Calculated properties

oxygen vacancy containing a single hydrogen atom, low-density amorphous InGaZnO4, 4.75 g/cc
functional: DD-PBE0
remark: a learned potential made the glass; not checked against measurements
σ(Em,min) over sites, metal-bound H → OH, q = +1: 0.39 eV
σ(Ea,min) over sites for a single metal-to-metal H hop, q = +1: 0.67 eV

H interstitial in amorphous In2O3
functional: DD-PBE0
remark: a learned potential made the glass; not checked against measurements
standard deviation over sites of the lowest single-hop barrier for proton transfer to another O, charge +1: 0.20 eV